{"compound": "Ru(tmm)(CO)2 adsorbed on Al/Ru-terminated RuAl(110)", "system": "tmm: trimethylenemethane", "method": "r²SCAN+rVV10//rev-vdW-DF2", "remark": "the same calculation in rev-vdW-DF2 missed its lab check; the slab's lower magnetic state isn't used", "formation energy relative to Ru(s), CH4(g), H2O(g) and H2(g) [eV]": 5.73}
{"compound": "beta-Ga2O3", "space_group": "C2/m", "system": "interstitial H next to interstitial O, net spin 1 μB at charge 0 and 0 μB at charge -1, in a metastable form at charge -1", "method": "HISS", "remark": "one charge is never the lowest (negative U); such barriers missed their lab check, and real ones can be far lower", "classical e⁻ capture barrier (CCD curve crossing, q_initial = 0) [eV]": 0.00, "Marcus barrier for electron capture in charge state 0 [eV]": 0.00}
{"compound": "2H-AlN", "system": "substitutional Pt on the Al site, q = +1, S = 2/2, without phonon–carrier scattering, n_def = 1×10²⁰ cm⁻³", "method": "HSE06 (partly with r²SCAN force constants) + T-matrix and Boltzmann transport", "remark": "the same calculation in r2SCAN missed its lab check on dopants that give free carriers; the defect's scattering is probably a little low; leaves out scattering by the defect's spin or reorientation", "mode-averaged phonon-defect scattering rate at ν = 2 THz [ns⁻¹]": 190, "mode-averaged phonon-defect scattering rate at ν = 3 THz [ns⁻¹]": 260, "mode-averaged phonon-defect scattering rate at ν = 4 THz [ns⁻¹]": 63, "mode-averaged phonon-defect scattering rate at ν = 6 THz [ns⁻¹]": 71, "mode-averaged phonon-defect scattering rate at ν = 8 THz [ns⁻¹]": 100, "mode-averaged phonon-defect scattering rate at ν = 12 THz [ns⁻¹]": 130}
{"compound": "bare Rh(111)", "system": "C atom (in C4H10NSi; bonded to 3 H and C; one of 2 alike) of reacted SiH3(NEt2) (split into C4H10NSi (on Rh) and 3 × H (on Rh)), coverage 1.01 per nm²", "method": "r²SCAN ΔSCF on r²SCAN+rVV10 geometries", "remark": "not checked against measurements; other products may be lower; the hole is probably overscreened in this small cell; a charge-transfer final state, so the main line may lie higher", "core-level C 1s binding-energy shift (relative to C bonded to 3 H and C in gaseous SiH3(NEt2), after adding the adsorbate-free surface's work function) [eV]": -0.73, "final-state (screening) part of the C 1s shift (relative to C bonded to 3 H and C in gaseous SiH3(NEt2), after adding the adsorbate-free surface's work function) [eV]": -1.58}
{"compound": "oxidation of the Ge–Si bond in Ge(SiH3)3-SiH3 (a cluster model of SiGe) by aqueous H2O2 in the presence of F⁻", "system": "cluster + 3 explicit waters, 1 mol dm⁻³ etchant as a preassociated complex, competing non-lowest path, multistep oxidation", "method": "ωB97M-V/SMD//B3LYP-D4", "remark": "this method missed its lab check; rough, as a constrained structure stands in for a saddle; ωB97M-V's barriers for Ge and SiGe are far above those from measured etch rates", "effective activation Gibbs energy at 25 °C (maximum rise above the lowest preceding minimum, reactants included) [kJ/mol]": 86.3}
{"compound": "monoclinic HfO2", "space_group": "P21/c", "system": "Nb on Hf's site next to S on O's site, charge -1, spin 1, on the O site with 3 Hf at a mean 2.08 Å, about C1 symmetry", "method": "DD-PBE0 on HSE06 geometries", "total hafnium spin population [electrons]": 0.12, "total niobium spin population [electrons]": 1.43, "total oxygen spin population [electrons]": 0.39, "total sulfur spin population [electrons]": 0.05}
{"compound": "Ga-Zn-O in the amorphous phase (Ga:Zn at. ratio 5:1)", "system": "Ga atom (bonded to 5 O; 3.80 Å from the defect) at interstitial H (charge -1; as H on metal; nearest metals Ga at 1.7 Å, Ga at 1.8 Å, Ga at 2.8 Å, Ga at 3.0 Å and Ga at 3.6 Å)", "method": "r²SCAN", "remark": "such values missed their lab check; a learned potential made the glass; usually not the lowest form at this charge; includes a lasting rearrangement of the glass", "C_Q(⁷¹Ga) [MHz]": 17.8, "quadrupolar asymmetry parameter η_Q": 0.81}
{"compound": "Si vacancy near the SiO2 interface with fully relaxed (001)-oriented Si0.25Ge0.75", "system": "1.0 Å into the Si0.25Ge0.75 from interface 1, at a site bonded to 1 Ge + 1 O + 2 Si", "method": "TASK", "remark": "one site in one model; a nearby site is lower; a lower state of another sort isn't counted; includes a wider rearrangement of the stack; its rebonding leaves an atom further out short of a bond; the same calculation in HSE06 missed its lab check", "Fermi level position above the Si0.25Ge0.75 VBM where the stable charge state changes between 0 and -1 [eV]": 0.04}
{"compound": "Re diffusion along the symmetric tilt grain boundary of hcp Ru with boundary plane (10-12) and tilt axis [1-210]", "method": "r²SCAN", "remark": "this method missed its lab check", "segregation energy from the energetically most favorable site in bulk ruthenium (negative if exothermic) [eV]": -0.05}
{"compound": "bare Ir(111)", "system": "C atom (in CO; bonded to O, and to Ir of the surface; one of 2 alike) of reacted dicobalt hexacarbonyl tert-butylacetylene (split into C10H9Co2O4 (on Ir), 2 × CO (on Ir) and H (on Ir)), coverage 0.63 per nm²", "method": "r²SCAN ΔSCF on r²SCAN+rVV10 geometries", "remark": "its lab check passed, but had no case like this; other products may be lower", "C 1s core-level binding energy (CLBE, Fermi-level reference, aligned to one measured peak) [eV]": 286.27}
{"compound": "In-Zn-O in the amorphous phase (In:Zn at. ratio 1:3)", "system": "O atom (bonded to 1 In and 3 Zn; 2.41 Å from the defect) at an O vacancy holding two H (charge 0; as two H on metals; the missing O was bonded to 3 In and 1 Zn; nearest metals In at 1.7 Å, Zn at 2.3 Å, In at 2.4 Å, In at 2.7 Å and In at 3.6 Å)", "method": "r²SCAN", "remark": "such values missed their lab check; a learned potential made the glass", "C_Q(¹⁷O) [MHz]": 3.12, "quadrupolar asymmetry parameter η_Q": 0.49}
{"compound": "chlorinated α-Al2O3(0001) with 5.1 on-top Cl and 5.1 bridging OH per nm²", "system": "reaction O-H* + ZnEt2 → O-ZnEt* + C2H6 (first ligand exchange), lateral cell area of 1.37 nm²", "method": "HSE06-D3(BJ)//r²SCAN+rVV10", "remark": "r2SCAN+rVV10 missed its lab check on barriers; a lower path may exist", "forward reaction barrier from the adsorbed state [eV]": 0.71, "transition-state energy relative to the separated reactants [eV]": 0.28, "reverse barrier from an intermediate [eV]": 2.41, "overall energy barrier including desorption (largest rise from any state to a later one) [eV]": 0.71}